Simulation summary

We ran transition-state theory on r²SCAN+rVV10 on the reaction HfCp(OMe)3 → Hf(C5H5)(OMe)2* + OMe* (HfCp(OMe)3 = (cyclopentadienyl)trimethoxohafnium) at a full inhibitor layer of aniline (bound by aniline → C6H6N* + ½ H2; 2.7 per nm²) on clean W(110) surface (supercell area 1.48 nm², p_gas = 10 Pa) (remark: not checked against measurements; from a constrained structure, not a true saddle; the final products' energy is unknown; with estimated vibrations) and found that its log10(r_net / s⁻¹) per site at 150 °C, competing reactions neglected is -32.4, its log10(r_net / s⁻¹) per site at 250 °C, competing reactions neglected is -27.4 and its log10(r_net / s⁻¹) per site at 350 °C, competing reactions neglected is -24.0.
When bis(ethylcyclopentadienyl)ruthenium adsorbed on a full inhibitor layer of (dimethylamino)trimethylsilane (bound by SiMe3(NMe2) + H* → SiC3H9* + C2H7N; 2.3 per nm²) on hydroxylated rutile SnO2 (110) slab with 4.7 terminal OH/nm² and 4.7 bridging OH/nm² (supercell area 1.29 nm², p_gas = 10 Pa) is calculated with transition-state theory on rev-vdW-DF2//r²SCAN+rVV10 (remark: not checked against measurements; sensitive to the slab's thickness; with estimated vibrations), the log₁₀ of the equilibrium fractional surface coverage of the undissociated molecule at 250 °C, reactions excluded is -10.7.
When the reaction C2H2N3* + H2 → triazole + H* at a full inhibitor layer of 1,2,4-triazole (bound by triazole → C2H2N3* + ½ H2; 5.6 per nm²) on TiN (100), bare (A = 1.78 nm² per cell) is calculated with r²SCAN+rVV10 (remark: this method missed its lab check on layers' densities and losses; a higher saddle may lie on the way; the top comes before the co-reactant splits), the ΔE‡ (from the adsorbed state) is 1.15 eV and the TS energy relative to separated reactants is 1.09 eV.
When the reaction MoOF3* + H2 → MoHOF2* + HF on amorphous WO3 (OH coverage 4.1 nm⁻²) as native tungsten oxide, functionalized via O-H* + MoOF4 → O-MoOF3* + HF (supercell area 1.46 nm², p_gas = 10 Pa) is calculated with transition-state theory on optB88-vdW//r²SCAN+rVV10 (remark: not checked against measurements; one patch of a glass that a learned potential made; the precursor's own reaction is doubtful), the activation energy of the reaction from the adsorbed state, from the local Arrhenius slope at 250 °C is 1.41 eV, the common logarithm of the forward reaction rate coefficient (per second, from the adsorbed state) at 250 °C is -3.4, the base-10 logarithm of the reverse rate coefficient in s⁻¹ at 250 °C is 12.1, the E_a for desorption of the gaseous product (Arrhenius, 250 °C) is 0.42 eV, the lg(k_des/s⁻¹) for gaseous product desorption, T = 250 °C is 11.1 and the log10 of the reaction probability per surface collision at 250 °C is -16.0.
When the reaction Ru(acac)3 → C15H20O6Ru* + H* (by C-H scission; Ru(acac)3 = tris(acetylacetonato)ruthenium) on clean Cu(111) surface (A = 1.48 nm² per cell) is calculated with rev-vdW-DF2//r²SCAN+rVV10 (remark: not checked against measurements), the ΔE_rxn (separated reactants → adsorbed products) is -0.46 eV.
We ran transition-state theory on r²SCAN+rVV10 on the reaction [C6H4FN]H* + Ru(EtCp)2 → [C6H4FN]Ru(EtCp)* + EtCpH (Ru(EtCp)2 = bis(ethylcyclopentadienyl)ruthenium) at a full inhibitor layer of FC6H4NH2 (bound by FC6H4NH2 → C6H5NF* + ½ H2; 2.5 per nm²), less one molecule per cell, on clean Ru(0001) surface (supercell area 1.57 nm², p_gas = 10 Pa) (remark: not checked against measurements; with estimated vibrations) and found that its log10(ν / s⁻¹) of the reaction out of the adsorbed state at 250 °C is 12.8 and its common logarithm of the forward reaction rate coefficient (per second, from the adsorbed state) at 250 °C is -12.6.
We ran transition-state theory on rev-vdW-DF2//r²SCAN+rVV10 on the reaction O-H* + SiH(NMe2)3 → O-SiH(NMe2)2* + HNMe2 (SiH(NMe2)3 = tris(dimethylamino)silane) at a full inhibitor layer of (dimethylamino)trimethylsilane (bound by SiMe3(NMe2) + H* → SiC3H9* + C2H7N; 0.7 per nm²) on methylated amorphous SiO2 (a model of SiOCH), with 2.8 Si-CH3 and 1.4 OH per nm² (1.45 nm² cell, gas at 10 Pa) (remark: not checked against measurements; one patch of a glass that a learned potential made; the slab may have a lower form; with estimated vibrations) and found that its log10(r_net / s⁻¹) per site at 150 °C, competing reactions neglected is -20.1, its log10(r_net / s⁻¹) per site at 250 °C, competing reactions neglected is -16.9 and its log10(r_net / s⁻¹) per site at 350 °C, competing reactions neglected is -14.7.
We ran ωB97M-V//r²SCAN+rVV10 on the reaction O-H* + HfCp(NMe2)3 → O-Hf(NMe2)3* + CpH (HfCp(NMe2)3 = (cyclopentadienyl)tris(dimethylamido)hafnium) on Si(100)-(2×1), with one OH and one H on each dimer, and every OH on the same side of the row (1.18 nm² cell) (remark: not checked against measurements) and found that its ΔE_rxn (separated reactants → adsorbed products) is -0.77 eV, its overall energy change of reaction from isolated reactants to isolated products is -0.62 eV, its net reaction energy with reactants and products at infinite separation and the surface annealed is -0.73 eV and its product desorption energy is 0.15 eV.
When the reaction SiH3(nBu) → SiH2(nBu)* + H* (with one of the surface's OH pulled off it and onto the Si in the product's settled form, so that the unit has no bond to the surface; SiH3(nBu) = butylsilane) on amorphous HfO2 with 6.7 OH per nm² (1.19 nm² cell) is calculated with rev-vdW-DF2//r²SCAN+rVV10 (remark: r2SCAN+rVV10 missed its lab check on barriers; one patch of a glass that a learned potential made), the ΔE‡ (from the adsorbed state) is 1.05 eV and the TS energy relative to separated reactants is 0.34 eV.
We ran transition-state theory on rev-vdW-DF2//r²SCAN+rVV10 on the reaction [C5H7O2]* + Ru(PhEt)(Et-chd) → [C5H7O2]Ru(PhEt)* + Et-chd (Ru(PhEt)(Et-chd) = (1-ethyl-1,4-cyclohexadiene)(ethylbenzene)ruthenium) at a full inhibitor layer of acetylacetone (enol) (bound by Hacac + NH2* → C5H7O2* + NH3; 3.4 per nm²) on a-Si3N4 with an areal density of 4.3 per nm² for NH2 and 4.3 per nm² for NH (supercell area 1.16 nm², p_gas = 10 Pa) (remark: not checked against measurements; from a constrained structure, not a true saddle; its edge-sharing tetrahedra may be unusually reactive; one patch of a glass that a learned potential made; the products lie above the transition state; the slab has a lower form; with estimated vibrations) and found that its log10 of the reaction probability per surface collision at 250 °C is -21.2.
When (1-ethyl-1,4-cyclohexadiene)(ethylbenzene)ruthenium adsorbed on 4H-SiC(0001), with one OH on each top Si atom (0.98 nm² cell) is calculated with r²SCAN+rVV10 (remark: not checked against measurements; crowded by its periodic images; on the hexagonally stacked one of this polytype's two terraces), the adsorption energy for molecular (undissociated) adsorption, negative if favourable is -0.90 eV.
We ran transition-state theory on optB88-vdW//r²SCAN+rVV10 on the reaction Ru(acac)3 → C15H20O6Ru* + H* (by C-H scission; Ru(acac)3 = tris(acetylacetonato)ruthenium) on clean Co(0001) surface (supercell area 1.47 nm², p_gas = 10 Pa) (remark: r2SCAN+rVV10 missed its lab check on sticking probabilities; a higher saddle may lie on the way; crowded by its periodic images; the adsorbed molecule has a nearly broken bond; with estimated vibrations) and found that its activation energy of the reaction from the adsorbed state, from the local Arrhenius slope at 250 °C is 1.02 eV and its common logarithm of the forward reaction rate coefficient (per second, from the adsorbed state) at 250 °C is 1.8.
We ran transition-state theory on optB88-vdW//r²SCAN+rVV10 on MoO2Cl2 adsorbed on a full inhibitor layer of benzenethiol (bound by PhSH → C6H5S* + ½ H2; 2.0 per nm²) on clean Mo(110) surface (A = 1.54 nm² per cell) (remark: not checked against measurements; the inhibitors move aside, over an unknown barrier; with estimated vibrations) and found that its k_B T² d ln k_des/dT for molecular desorption at 400 °C is 1.93 eV, its log10[k_des,mol (s⁻¹)] at 250 °C is -0.5, its log10[k_des,mol (s⁻¹)] at 400 °C is 3.7 and its log10[k_des,mol (s⁻¹)] at 550 °C is 6.3.
We ran transition-state theory on r²SCAN+rVV10 on the reaction O-H* + MoCl5 → O-MoCl4* + HCl at a full inhibitor layer of butanal (bound by butanal + H* → C4H9O*; 3.0 per nm²), less one molecule per cell, on hydroxylated monoclinic ZrO2(-111), with 4.5 bridging OH per nm² (1.33 nm² cell, gas at 10 Pa) (remark: not checked against measurements; with estimated vibrations) and found that its log10(ν / s⁻¹) of the reaction out of the adsorbed state at 400 °C is 13.6 and its common logarithm of the forward reaction rate coefficient (per second, from the adsorbed state) at 400 °C is 8.8.
We ran r²SCAN+rVV10 on tricarbonyl(trimethylenemethane)ruthenium adsorbed on a full inhibitor layer of pyridine (bound by pyridine → C5H4N* + H*; 2.0 per nm²) on amorphous MoO3 with 4.1 OH per nm² (a model of molybdenum's native oxide) (1.46 nm² cell) (remark: a structure isn't fully relaxed; one patch of a glass that a learned potential made) and found that its minimum C(molecule)–H(surface) distance is 2.31 Å, its vertical distance of the precursor's Ru above the undisturbed layer's highest heavy atom is 0.0 Å and its net Bader charge on the adsorbed molecule is 0.01 e.
When the reaction SiMe2(NMe2)2 → SiMe2(NMe2)* + NMe2* (SiMe2(NMe2)2 = bis(dimethylamino)dimethylsilane) on OH-covered wurtzite CoO(0001) (5.7 bridging OH/nm²) as a model for the native oxide on Co (A = 1.40 nm² per cell) is calculated with HSE06-D3(BJ)//r²SCAN+rVV10 (remark: r2SCAN+rVV10 missed its lab check on barriers; includes a rearrangement of the surface), the ΔE‡ (from the adsorbed state) is 0.82 eV.
We ran transition-state theory on rev-vdW-DF2//r²SCAN+rVV10 on the reaction Hf(NMe2)4 → C8H23HfN4* + H* (by C-H scission; Hf(NMe2)4 = tetrakis(dimethylamido)hafnium) at a full inhibitor layer of butanal (bound by butanal → C4H7O* + H*; 3.8 per nm²), less one molecule per cell, on clean (001) surface of C54-TiSi2 (supercell area 1.57 nm², p_gas = 10 Pa) (remark: not checked against measurements; a product has no bond to the surface, and might desorb; the inhibitors move aside, over an unknown barrier; the slab has a lower form; with estimated vibrations) and found that its base-10 logarithm of the reverse rate coefficient in s⁻¹ at 250 °C is 12.5.
When (cyclopentadienyl)indium adsorbed on a full inhibitor layer of (dimethylamino)trimethylsilane (bound by SiMe3(NMe2) + H* → SiC3H9* + C2H7N; 2.7 per nm²), less one molecule per cell, on non-crystalline Al2O3 with 7.2 surface OH groups per square nanometer (A = 1.11 nm² per cell) is calculated with rev-vdW-DF2//r²SCAN+rVV10 (remark: not checked against measurements; one patch of a glass that a learned potential made; the slab has a lower form), the adsorption energy for molecular (undissociated) adsorption, negative if favourable is -0.76 eV.